Simulation summary

- corundum-type In$_{2}$O$_{3}$ (R$\bar{3}$c), (0001) facet, 4.9-Å-thick slab: HSE average nearest-neighbour interatomic distance 2.020 Å, film thickness (nucleus to nucleus) 3.192 Å, shortest interatomic distance 1.987 Å
- tetragonal Fe2 Pd1 Pt1 (P4/mmm), (110) facet, 5.7-Å-thick slab: GGA-PBEsol average nearest-neighbour interatomic distance 2.595 Å, film thickness (nucleus to nucleus) 3.789 Å, shortest interatomic distance 2.535 Å
- Ta3TiVC5 (I4mm), (110) surface, 6.6 Å film: r²SCAN average nearest-neighbour interatomic distance 2.111 Å, film thickness (nucleus to nucleus) 4.552 Å, shortest interatomic distance 1.952 Å
- hexagonal Hg1 Sn1 Yb1 (P6$_{3}$mc), (11$\bar{2}$0) facet, 9.6-Å-thick slab: GGA-PBEsol average nearest-neighbour interatomic distance 2.977 Å, film thickness (nucleus to nucleus) 7.723 Å, shortest interatomic distance 2.794 Å
- tetragonal Cr1 O4 Pd1 (I4$_{1}$md), (100) facet, 9.5-Å-thick slab: r²SCAN average nearest-neighbour interatomic distance 1.847 Å, film thickness (nucleus to nucleus) 8.778 Å, shortest interatomic distance 1.666 Å
- monoclinic ordered AgBr$_{0.5}$Cl$_{1.5}$ (Pm), free-standing 2D crystal, 3-layer-thick film: r2SCAN+D3(BJ) average nearest-neighbour interatomic distance 2.486 Å, distance between the outermost atomic planes 14.45 Å, avg. interlayer spacing 5.666 Å
- orthorhombic ordered Mg$_{0.5}$Cd$_{0.5}$S (Pmc2$_{1}$), (110) facet, 14.1-Å-thick slab: HSE average nearest-neighbour interatomic distance 2.432 Å, film thickness (nucleus to nucleus) 12.12 Å, shortest interatomic distance 2.326 Å
- monoclinic Ba1 S2 (C2/c), (010) facet, 9.4-Å-thick slab: GGA-PBEsol average nearest-neighbour interatomic distance 2.420 Å, film thickness (nucleus to nucleus) 7.340 Å, shortest interatomic distance 2.074 Å
- VNiGa (I4mm), (110) surface, 3.8 Å film: r²SCAN average nearest-neighbour interatomic distance 2.391 Å, film thickness (nucleus to nucleus) 2.301 Å, shortest interatomic distance 2.369 Å
- tetragonal Mo1 N1 V1 (P4/nmm), (100) facet, 7.2-Å-thick slab: r²SCAN (remark: doubtful) average nearest-neighbour interatomic distance 1.987 Å, film thickness (nucleus to nucleus) 5.758 Å, shortest interatomic distance 1.871 Å
- orthorhombic Co6 Fe5 Si1 (Immm), (001) facet, 5.9-Å-thick slab: GGA-PBEsol average nearest-neighbour interatomic distance 2.361 Å, film thickness (nucleus to nucleus) 4.031 Å, shortest interatomic distance 2.299 Å
- hexagonal Cu1 Ge2 La2 Pd1 (P$\bar{6}$m2), (11$\bar{2}$0) facet, 6.4-Å-thick slab: r²SCAN average nearest-neighbour interatomic distance 2.645 Å, film thickness (nucleus to nucleus) 4.640 Å, shortest interatomic distance 2.367 Å
- monoclinic Al1 Na1 P2 Se6 (C2), free-standing 2D crystal, 1L: HSE06+D3 average nearest-neighbour interatomic distance 2.313 Å, distance between the outermost atomic planes 3.429 Å, lattice parameter a 6.417 Å
- Ag2SiTe3 (P21/c), (010) surface, 3.6 Å film: GGA-PBEsol average nearest-neighbour interatomic distance 2.532 Å, film thickness (nucleus to nucleus) 2.737 Å, shortest interatomic distance 2.432 Å
- rhombohedral O3 Sc1 V1 (R$\bar{3}$), (0001) facet, 9.3-Å-thick slab: r²SCAN average nearest-neighbour interatomic distance 1.970 Å, film thickness (nucleus to nucleus) 6.956 Å, shortest interatomic distance 1.858 Å
- Ti5S4 (I4/m), (110) surface, 13.2 Å film: r²SCAN average nearest-neighbour interatomic distance 2.458 Å, film thickness (nucleus to nucleus) 10.91 Å, shortest interatomic distance 2.437 Å
- hexagonal Al5 Ga1 (P$\bar{6}$m2), (11$\bar{2}$0) facet, 8.5-Å-thick slab: GGA-PBEsol average nearest-neighbour interatomic distance 2.723 Å, film thickness (nucleus to nucleus) 7.009 Å, shortest interatomic distance 2.665 Å
- hexagonal Au5 Ta1 (P$\bar{6}$2m), (10$\bar{1}$0) facet, 12.8-Å-thick slab: r²SCAN average nearest-neighbour interatomic distance 2.755 Å, film thickness (nucleus to nucleus) 11.44 Å, shortest interatomic distance 2.708 Å
- tetragonal Ge1 Hf1 Ta1 (P4/nmm), (101) facet, 10.2-Å-thick slab: r²SCAN average nearest-neighbour interatomic distance 2.714 Å, film thickness (nucleus to nucleus) 8.758 Å, shortest interatomic distance 2.647 Å
- tetragonal In1 Pd2 Zr1 (P4/mmm), (110) facet, 9.6-Å-thick slab: r²SCAN average nearest-neighbour interatomic distance 2.745 Å, film thickness (nucleus to nucleus) 7.444 Å, shortest interatomic distance 2.675 Å
- RbTlS (C2/m), (110) surface, 4.2 Å film: GGA-PBEsol average nearest-neighbour interatomic distance 2.881 Å, film thickness (nucleus to nucleus) 3.649 Å, shortest interatomic distance 2.735 Å
- NbMn4P2 (P42/mnm), (100) surface, 16.7 Å film: GGA-PBEsol (remark: doubtful) average nearest-neighbour interatomic distance 2.292 Å, film thickness (nucleus to nucleus) 16.15 Å, shortest interatomic distance 2.178 Å
- monoclinic Cd5 S1 Se1 Te3 (Cm), (010) facet, 4.4-Å-thick slab: HSE average nearest-neighbour interatomic distance 2.613 Å, film thickness (nucleus to nucleus) 3.224 Å, shortest interatomic distance 2.460 Å
- Heusler Rh2CuSn (Fm-3m), (110) surface, 8.7 Å film: r²SCAN average nearest-neighbour interatomic distance 2.627 Å, film thickness (nucleus to nucleus) 6.748 Å, shortest interatomic distance 2.599 Å